{"compound": "calcium iodide", "space_group": "No. 60", "method": "derived from diffusion Monte Carlo on cohesion (with LDA's fixed nodes) and from the RPA on formation and cohesion (on r2SCAN's orbitals)", "RPA underestimate of E_coh [eV atom⁻¹]": 0.26}
{"compound": "Si₂BAs", "space_group": "No. 112", "method": "HSE06 with spin-orbit coupling", "Eg(HSE06) − Eg(HSE06+SOC) [eV]": 0.00}
{"compound": "BiRuO4", "space_group": "C2/c", "method": "HSE06", "mean altermagnetic spin-splitting energy calculated with the HSE06 hybrid functional [eV]": 0.143}
{"compound": "Cu₂AsF", "space_group": "No. 4", "method": "r2SCAN+rVV10", "average volume per atom [A^3/atom]": 14}